DFT results

Within LDA on r2SCAN+rVV10 geometries, a free-standing ZrO₂ slab (parent phase: polar orthorhombic Pca21, orientation: (101), cation layers: 8) (polar axis c, with 3 NH3 taken up on each face per 37 Å² cell) (remark: not checked against measurements; it may have no barrier to the lower form; sensitive to the arrangement of H; only metastable) is found to have an electron potential energy in vacuum outside the positive polar surface minus that outside the negative one of -1.75 eV.

a free-standing Hf₀.₅Zr₀.₅O₂ slab (parent phase: polar orthorhombic Pca21, orientation: (111), cation layers: 6) (polar axis c, Hf and Zr in alternate planes, 1×2 cell, with 2 × (OH⁻ added on the positive face and H⁺ added on the negative face) per 91 Å² cell) was studied in LDA on r2SCAN+rVV10 geometries (remark: not checked against measurements; sensitive to the arrangement of H), where its electron potential energy in vacuum outside the positive polar surface minus that outside the negative one equals 0.58 eV.

a free-standing HfO₂ slab (parent phase: polar orthorhombic Pca21, orientation: (001), cation layers: 3) (polar axis c, with 1 × (OH⁻ added on the positive face and H⁺ added on the negative face) per 26 Å² cell) was studied in r2SCAN+rVV10 (remark: not checked against measurements; sensitive to the arrangement of H), where its electron potential energy in vacuum outside the positive polar surface minus that outside the negative one equals -0.25 eV and its change in ionization potential relative to the bare film (from the bulk VBM, averaged over both surfaces) equals -0.56 eV.

Within PBEsol on r2SCAN+rVV10 geometries, a substrate-free film of 7 cation layers cut parallel to (0001) from a wurtzite-type GaN crystal (P63mc) (bare) (remark: not checked against measurements; unsure, as the film's gap is nearly or fully closed in r2SCAN+rVV10) is found to have an electron potential energy in vacuum outside the positive polar surface minus that outside the negative one of -2.16 eV.